Computed values

Formula	Symmetry	Case	Method	Remark	Electron effective mass m* [m0]
BiSb₃Se₂Te₄	-	freestanding sheet	DFT (PBE)	-	0.10
RuAsP	Pmn2₁	-	DFT (r2SCAN)	-	0.67
CsRbKScH₆	F4̄3m	-	AM05	-	0.82
Sc₃AlInN₅	Cmcm	-	DFT (PBEsol)	-	0.27
MgBe₃O₄	P3m1	-	DFT-LDA	-	0.68
GaAlPN	I2₁2₁2₁	-	DFT (PBE)	doubtful	0.24
calcite-type CdCO₃	-	-	DFT-LDA	-	0.60
W₂MoS₃Se₃	Cm	-	rev-vdW-DF2	doubtful	0.60
WS₂	P6₃/mmc	-	PBE+D3(BJ)	-	0.50
Ag₄AlIn₃Te₈	C2	-	DFT (r2SCAN)	-	0.08
Al₂ScGaO₆	Cm	-	DFT (PBE)	-	0.37
PbSc2SnO6	R3	-	DFT (r2SCAN)	-	0.77